DFT results

## porous organosilicate glass (SiCOH) with two methyl groups to three Si (modelled as Si27C18O45H54), reaction Si-CH3 + HBr → Si-Br + CH4 of one molecule with one Si-CH3 bond, at one 1.84 Å bond picked for a low transition state, with the attacked Si bonded to 3 O and 1 C, and the leaving C to 3 H and 1 Si at angles of 111°, 111° and 111° to the bond, with the molecule beside it, before it reacts
r2SCAN+rVV10 results
remark: the glass is a bond-switching model
leaving-group distance d(Si–C_lg) at the attacked Si: 1.84 angstrom
r(Si_attacked–Br_molecule): 4.13 angstrom
distance between the Br of the molecule and the transferred H: 1.44 angstrom
distance between the leaving-group carbon and the transferring hydrogen: 3.92 angstrom